With HSE, we obtain for NaHCl2 (Pnnm) (+4.5% axial strain in the [010] direction) a calculated bandgap energy of 6.8 eV.